| Formula | Symmetry | System | Theory | Calculated band gap [eV] |
|---|---|---|---|---|
| AlRh₃ | Pm3̄m | using the Rh₃Ga cell parameters | HSEsol+SOC | 0.0 |